Q: What does RPBE//rev-vdW-DF2 give for N2H4 adsorbed on Rh(111) precovered with 6.0 Cl per nm² (1.01 nm² cell) (remark: the same calculation in rev-vdW-DF2 missed its lab check on clean surfaces)?
A: The adsorption energy, with more negative values meaning stronger binding is -0.72 eV and the coverage-induced change in adsorption energy from the clean surface (positive if weaker) is -0.12 eV.

Q: What does RPBE//r²SCAN+rVV10 give for the reaction HCl(g) → HCl(surface, split or whole) on HCl/MgO(100) (2.8 molecules nm⁻² adsorbed on the clean surface) (in-plane supercell area: 1.41 nm2) (remark: not checked against measurements; a rebuilt layer, which a real surface needn't reach)?
A: The average reaction energy from zero to this coverage is -0.88 eV and the mean energy of reaction for raising the coverage from 0.7 per nm² to this value is -0.90 eV.

Q: What does r²SCAN on r²SCAN+rVV10 geometries give for a C atom (bonded to 2 H and 2 C; C-C 1.52 to 1.53 Å) of gaseous butylamine (BuNH2) (one molecule in free space)?
A: The C Bader charge (ground state) is -0.04 e and the Bader charge of C with the core hole (hole charge included) is -1.06 e.

Q: What does r²SCAN+rVV10//rev-vdW-DF2 give for dissociation of adsorbed WOCl₃ into WOCl₂* and Cl* on Si-terminated t-WSi₂(112) (tetragonal) (remark: the same calculation in rev-vdW-DF2 missed its lab check; the surface itself rearranges; the top lies below the separated reactants or products)?
A: The transition-state energy relative to the adsorbed reactant is -0.02 eV.

Q: What does HSE06 (partly with r²SCAN force constants) + T-matrix and Boltzmann transport give for a C-for-O substitution in corundum (Al₂O₃) (q = +4, C relaxed into a vacancy–C_i-like complex, phonon–electron scattering omitted, n_def = 1 × 10^20 cm^-3) (remark: the same calculation in r2SCAN missed its lab check on dopants that give free carriers; the defect's scattering is probably a little low)?
A: The 300 K lattice thermal conductivity k_⊥c is 24.1 W/m-K and the c-axis lattice thermal conductivity κ_L at 300 K is 25.2 W/m-K.

Task: estimate the r²SCAN+rVV10 result for a C dangling bond (backed by three C) near the interface of SiO2 on diamond(111) (0.7 Å into the diamond from interface 1, total charge 0, reaction: C• + H2 → C-H + H) (remark: one path at one site in one model; not checked against measurements).
Answer: forward energy barrier 0.58 eV, activation energy for the reverse reaction, E_a,r 0.46 eV and reaction energy (negative = exothermic) 0.11 eV

Q: What does ωB97M-V/SMD//B3LYP-D4 give for the intermediate in the aqueous cleavage of the Si-N bond of Si(OH)2-NH in the ring Si(OH)2NH(SiH2NH) (a cluster model of silicon nitride) by HF with H3O⁺ (3 further explicit waters, etchant at 1 mol/L, its parts already together, associative path; at this point: adduct)?
A: The Si-N Wiberg bond order (bond to the leaving group) is 0.36, the IAO net charge q(Si) of the central atom is 1.87 e, the IAO partial charge of the leaving nitrogen atom is -0.96 e and the Si–F Wiberg index for the newly created bond is 0.54.

Task: estimate the PBEsol ΔSCF on r²SCAN+rVV10 geometries result for a surface Si atom (bonded to 3 C, and to F of the adsorbate; 0.1 Å below the adsorbate-free surface's top heavy atom) beside reacted XeF2 (split into Xe (with no bond to the surface), HF (with H from the slab, with no bond to the surface) and F (on Si)) on 4H-SiC(0001), with one H on each top Si atom (coverage 1.02 per nm²) (remark: its lab check passed, but had no case like this; other products may be lower).
Answer: silicon 2p3/2 ionisation energy referred to the adsorbate-free surface's vacuum level after calibration against a single measured line 106.32 eV and ΔBE(Si 2p3/2) vs. the substrate peak 0.74 eV

Q: What does ωB97M(2)//PBE0-D3(BJ) give for the gas-phase reaction Ni(CH2CHCH2)2 → Ni + CH2CHCH2CH2CHCH2 (remark: not checked against measurements; far from the other functionals; a ground state's spin is unsure)?
A: The molar reaction enthalpy at 298 K is 421.6 kJ mol⁻¹.

Task: estimate the ωB97M-V//ωB97X-D3(BJ) result for gas-phase fragmentation of the MoOFCl⁻ anion to MoOCl⁻ and atomic fluorine (remark: not checked against measurements; a ground state's spin is unsure).
Answer: ΔE_diss(0 K) 6.08 eV

Task: estimate the PBE0-D3(BJ) on r²SCAN+rVV10 geometries result for one CH4 molecule in P-doped amorphous SiO2 (PSG) with eight Si atoms for every P atom (simulation cell Si₃₂P₄O₇₄) (most stable site in a single supercell, center 3.07 Å from the nearest unperturbed host atom, shortest guest–host distance d(H–O) = 2.73 Å) (remark: not checked against measurements; the glass is a bond-switching model).
Answer: E_sol (vs. free gas, < 0 if bound) -0.29 eV

Q: What does r²SCAN+rVV10 give for the band of the umbrella of SiH3 bonded to Ge (mixed with the umbrella of SiH3 bonded to Si; one mode per cell) at the reacting site after the step Si2H6(g) → SiH3* + SiH3* (at the two atoms of one dimer (bare Si and bare Ge)) on Si(001)-(2×1):H surface (termination intact outside the sites involved) (slab model with a cell area of 2.4 nm²) (remark: the product may have lower forms)?
A: The contribution of the assigned motion to the band is 75 %.

Task: estimate the HSE06 result for a C-for-O substitution in monoclinic ZrO₂ (defect charge +3, S = 1/2, O position (3 × Zr, d_avg = 2.09 Å), ~C1 point symmetry).
Answer: total spin population on the C atoms 0.52 electrons, total spin population on the O atoms 0.29 electrons and total spin population on the Zr atoms 0.20 electrons

Task: estimate the ωB97M-V without VV10//ωB97X-D3(BJ) result for gaseous SiHF2Cl (name: chlorodifluorosilane).
Answer: μ 1.21 D and static isotropic electronic polarizability α_iso 5.62 Å3

Q: What does transition-state theory on optB88-vdW//r²SCAN+rVV10 give for the reaction CoCp2 → C10H9Co* + H* (by C-H scission; CoCp2 = bis(cyclopentadienyl)cobalt) on bare Ru(0001) (1.01 nm² cell, gas at 10 Pa) (remark: r2SCAN+rVV10 missed its lab check on sticking probabilities; assumes that the H is carried off)?
A: The log₁₀ of the net reaction rate per surface site (s⁻¹) at 150 °C, side reactions ignored is 4.3, the log₁₀ of the net reaction rate per surface site (s⁻¹) at 250 °C, side reactions ignored is 4.2, the log₁₀ of the net reaction rate per surface site (s⁻¹) at 350 °C, side reactions ignored is 4.2 and the log₁₀ of the net reaction rate per surface site (s⁻¹) at 450 °C, side reactions ignored is 4.2.

Task: estimate the r2SCAN result for H₂ as a molecular interstitial in a low-density model of amorphous InGaZnO₄ at 5.53 g/cm³ (relative to H₂ in the gas phase, Fermi level at the CBM, averaged over positions next to voids) (remark: a learned potential made the glass; not checked against measurements).
Answer: defect formation energy ΔE_f (charge state 0, H₂ not dissociated) -0.03 eV

Q: What does r²SCAN+rVV10 give for polar orthorhombic (Pca21) ZrO2 with Sr on 6.25% of the cation sites and compensating vacancies on 3.12% of the O sites, with the dopants filling adjacent cation planes in turn, normal to the polar phase's c axis (stress-free, Zr30Sr2O62 cell)?
A: The average clamped static dielectric constant is 27.5, the static dielectric constant along the long a axis at fixed strain is 23.0, the strain-clamped static dielectric constant ε_bb is 26.8 and the ε_33^S (static, polar axis c) is 32.6.

Q: What does ωB97M-V without VV10//ωB97X-D3(BJ) give for gaseous FeO(OH) (name: hydroxooxoiron) (remark: a ground state's spin is unsure)?
A: The μ is 3.03 D.

Task: estimate the binary-encounter-Bethe (BEB) theory on Hartree-Fock orbitals with an ωB97M-V threshold result for gaseous V(SH)3 (name: tris(sulfanyl)vanadium) (remark: not checked against measurements; its ionization threshold is unsure; Hartree-Fock's electronic state may differ from DFT's).
Answer: electron-impact total ionization cross section (TICS) at 70 eV 14.9 Å², electron-impact total ionization cross section (TICS) at 100 eV 14.1 Å², electron-impact total ionization cross section (TICS) at 200 eV 10.8 Å², electron-impact total ionization cross section (TICS) at 500 eV 6.18 Å² and electron-impact total ionization cross section (TICS) at 1000 eV 3.71 Å²

Task: estimate the LAK on r²SCAN geometries result for InAs (F-43m) at 6.25% Bi occupancy of the As site (1.1×10²¹ Bi atoms per cm³) (periodic dopant array, charge state q = 0, cell fixed to the undoped r2SCAN+rVV10 lattice, no SOC) (remark: not checked against measurements).
Answer: electron–dopant coupling strength (RMS matrix element × cell volume, Δk = 1.03 Å⁻¹, 1.19 eV from the CB edge) 21 eV Å³

Q: What does HSE06 (relaxed in HSE06) give for interstitial hydrogen in amorphous indium zinc oxide (In:Zn = 1:5) (realization no. 3 of the 150-atom cell) (remark: a learned potential made the glass; the activation energy is too high, to judge by measurements)?
A: The percolation threshold energy for long-range hopping above the most stable site, charge state +1 is 1.26 eV.

Q: What does HSE06 give for wurtzite AlN with Sc on 25% of the cation sites, with the dopants filling whole columns along c (stress-free, Al36Sc12N48 cell, single domain)?
A: The piezoelectric strain constant d33 is 13.6 pm/V, the piezoelectric strain constant d31 is -5.0 pm/V, the piezoelectric strain constant d15 is -2.5 pm/V and the clamped-film piezoelectric coefficient d33,f along c is 8.62 pm/V.

Q: What does ωB97M-V//ωB97X-D3(BJ) give for gaseous Mo(EtCp)(CO)2(NO)⁻ (anion of: dicarbonyl(ethylcyclopentadienyl)(nitrosyl)molybdenum)?
A: The spin multiplicity of the ground state is 2.

Task: estimate the HSE06 result for an Al-for-In substitution in cubic In₂O₃ (In position of site symmetry S₆, defect charge +2).
Answer: nearest-neighbor Al–O distance 1.83 angstrom, distance between Al and its 2nd closest neighboring O atom 1.85 angstrom, separation between aluminum and its 3rd closest neighbouring oxygen atom 1.86 angstrom, Al–O distance (4th nearest O atom) 2.00 angstrom, Al–O distance (5th nearest O atom) 2.04 angstrom and Al–O distance (6th nearest O atom) 2.11 angstrom